According to DFT-r2SCAN, ScGe₃ [Cmcm] has a volume per atom of 18 Å3/atom.